Simulation summary

TaO2(OH) [P1, #1] by r²SCAN => distance to the next valence band 0.46 eV
KTaCl6 [C2/c] by r2SCAN+rVV10 => distance to the next valence band 0.00 eV
cubic perovskite CsCaF3 [Pm-3m, #221] by r²SCAN => distance to the next valence band 0.00 eV
KCdAuS2 [P2/c] by r2SCAN+rVV10 => distance to the next valence band 0.36 eV